| Formula | Symmetry | System | Functional | Shortest As–As distance [Å] |
|---|---|---|---|---|
| As1 Cu2 Hf2 S7 Sc2 | P2$_1$/m | middle impurity pair | r2SCAN | 5.089 |